BiPOS2 (P4/nmm) / r2SCAN+D3(BJ) / crystal density: 5.899 g/cm^3 / mean nearest-neighbour (NN) spacing: 2.271 Å / a-axis lattice constant: 3.726 Å / c: 12.98 Å / average distance from the P site to the atoms in its nearest-neighbour shell: 2.064 Å
cubic NiRu (Pm-3m, cubic) / DFT-PBEsol / crystal density: 11.12 g/cm^3 / mean nearest-neighbour (NN) spacing: 2.493 Å / a-axis lattice constant: 2.878 Å / average Ru-site bond length (8 nearest neighbors): 2.493 Å
orthorhombic Sr2Ga2Bi (Cmmm, orthorhombic) / DFT (r2SCAN) / crystal density: 5.907 g/cm^3 / mean nearest-neighbour (NN) spacing: 2.967 Å / a-axis lattice constant: 4.311 Å / b: 14.92 Å / c: 4.578 Å / average Ga-site bond length (9 nearest neighbors): 3.160 Å
orthorhombic Nb2MoIrO8 (Imm2, orthorhombic) / DFT (r2SCAN) / crystal density: 7.288 g/cm^3 / mean nearest-neighbour (NN) spacing: 1.983 Å / a-axis lattice constant: 6.871 Å / b: 6.910 Å / c: 5.778 Å / average Mo-site bond length (6 nearest neighbors): 2.026 Å
TiPtSe4 (P-3m1) / r2SCAN+D3(BJ) / crystal density: 7.104 g/cm^3 / mean nearest-neighbour (NN) spacing: 2.533 Å / a-axis lattice constant: 3.644 Å / c: 22.71 Å / average Se-site bond length (3 nearest neighbors): 2.533 Å
tetragonal LuRhIn5 (P4/mmm, tetragonal) / DFT-PBEsol / crystal density: 9.240 g/cm^3 / mean nearest-neighbour (NN) spacing: 2.848 Å / a-axis lattice constant: 4.575 Å / c: 7.316 Å / average Lu-site bond length (14 nearest neighbors): 3.252 Å
BaSi2 (P4332), +2.4% biaxial strain in the (001) plane / hybrid DFT (HSE06) / crystal density: 4.129 g/cm^3 / mean nearest-neighbour (NN) spacing: 2.758 Å / shortest Ba–X distance (X in the first shell): 3.355 Å / (001) out-of-plane strain: -1.788 % [measured: unstrained BaSi2 (orthorhombic BaSi2 type, Pnma): density 3.54 g/cm³]
C15 KBi2 / DFT-PBEsol / crystal density: 7.295 g/cm^3 / mean nearest-neighbour (NN) spacing: 3.517 Å / a-axis lattice constant: 9.407 Å / average K-site bond length (16 nearest neighbors): 3.943 Å [measured: a = 9.501 Å (C15)]
orthorhombic CsAu2Br3 (Cmcm, orthorhombic) / DFT-PBEsol / crystal density: 6.629 g/cm^3 / mean nearest-neighbour (NN) spacing: 2.791 Å / a-axis lattice constant: 10.60 Å / c: 5.549 Å / average Au-site bond length (6 nearest neighbors): 2.770 Å
inverse Heusler Fe2CoGe, -2% biaxial strain in the (110) plane / DFT-PBEsol / crystal density: 9.264 g/cm^3 / mean nearest-neighbour (NN) spacing: 2.389 Å / shortest Co–X distance (X in the first shell): 2.388 Å / largest Co–ligand distance in the first coordination shell: 2.452 Å / (110) out-of-plane strain: 1.631 %
Pb4HgSTe4 (I4mm) / DFT (r2SCAN) / crystal density: 8.022 g/cm^3 / mean nearest-neighbour (NN) spacing: 3.059 Å / a-axis lattice constant: 4.468 Å / c: 32.60 Å / average distance from the Hg site to the atoms in its nearest-neighbour shell: 3.082 Å
trigonal Cd6SSeTe4 (P-3m1, trigonal) / DFT (r2SCAN) / crystal density: 6.901 g/cm^3 / mean nearest-neighbour (NN) spacing: 2.935 Å / a-axis lattice constant: 4.176 Å / c: 20.64 Å / average Cd-site bond length (6 nearest neighbors): 2.964 Å
In2Al3AsSb4 (Cm) / DFT (r2SCAN) / crystal density: 4.799 g/cm^3 / mean nearest-neighbour (NN) spacing: 2.626 Å / a-axis lattice constant: 22.82 Å / b: 4.414 Å / c: 6.227 Å / angle between the a and c axes of the conventional cell: 105.7 °
tetragonal NbAu (P4/mmm, tetragonal) / DFT (r2SCAN) / crystal density: 13.85 g/cm^3 / mean nearest-neighbour (NN) spacing: 2.880 Å / a-axis lattice constant: 2.880 Å / c: 4.192 Å / average Nb-site bond length (12 nearest neighbors): 2.908 Å
Sr2RuAgZn6 (C2/m) / DFT (r2SCAN) / crystal density: 5.849 g/cm^3 / mean nearest-neighbour (NN) spacing: 2.620 Å / a-axis lattice constant: 11.15 Å / b: 6.701 Å / c: 6.867 Å / angle between the a and c axes of the conventional cell: 120.8 °
Hf4NbWN6 (Amm2) / DFT (r2SCAN) / crystal density: 13.33 g/cm^3 / mean nearest-neighbour (NN) spacing: 2.216 Å / a-axis lattice constant: 5.520 Å / b: 9.182 Å / c: 5.284 Å / average W-site bond length (6 nearest neighbors): 2.209 Å